Calculated properties

Crystal	Space group	Case	Theory	Remark	Computed VBM–CBM gap [eV]	experiment
orthorhombic W2MoCo3	Pmm2	under an applied pressure of 1.5 GPa	r²SCAN	-	0.00	-
monoclinic In3Ga2PAs4	Cm	-	WC	-	0.00	-
cubic KTaO3	Pm-3m	(110) plane strained biaxially by -1%	r²SCAN	-	2.58	KTaO3 (Pm-3m): band gap = 3.6 eV (n-type)
cubic Pb2CoNbO6	Fm-3m	-	M06-SX	doubtful: the cells may be in different spin or electronic states, so their differences needn't come from the stated change	3.35	-
monoclinic In3Al2PSb4	C2	-	GGA-PBEsol	-	0.49	-
SiSn	P3m1	-2.25% biaxial strain in the (0001) plane	HSE	-	0.95	-
orthorhombic AlBiS	Pnma	-	GGA-PBEsol	-	0.00	-
orthorhombic Al5As4Sb	Imm2	(001) plane strained biaxially by +2.4%	HSE	-	1.61	-
monoclinic C6H18BGaO	P2_1/c	under an applied pressure of 0.5 GPa	HSE06+D3	-	6.95	-
rhombohedral Zr3O	R-3c	+1.5% uniaxial strain parallel to [11-20]	GGA-PBEsol	-	0.00	-
CuCl2	-	two-dimensional crystal, uniaxial ΔL/L_0 = -2.4% along the in-plane direction orthogonal to a shortest lattice vector	GGA-PBEsol	doubtful: the gap is so narrow that the bands may be crossed or inverted	0.08	-
trigonal PbBi2O6	P-31m	under an applied pressure of 7.5 GPa	GLLB-SC	-	0.47	PbBi2O6 (PbSb2O6 type, P-31m) at ambient pressure: optical gap = 1.92 eV (diffuse reflectance)
trigonal Al2B6N5P3	P3m1	-	r2SCAN0	-	1.83	-
MgZn3Se4	P-4m2	-	SCAN+rVV10	-	2.08	-
hexagonal IrNi5	P-62m	ε_biax = +1.5% in the (0001) plane, all other strains zero	GGA-PBEsol	-	0.00	-
TeAsI	C2/m	-	HSE06+D3	-	0.92	-